Crystal; Space group; Theory; Calculated electronic band gap [eV]
trigonal Mg₂Ag₃In; P3̄m1; vdW-DF3-opt1; 0.00